r2SCAN run on K3MoO3(PO4) in C2/m, monoclinic finished: electron effective mass mn* (density of states) = 8.4 m0, 300 K effective density of conduction-band states NC = 6.1e+20 cm^-3, energy of the next conduction band above the lowest one = 0.01 eV, hole mass = 28 m0, hole DOS effective mass = 15 m0, VB effective density of states at 300 K = 1.5e+21 cm^-3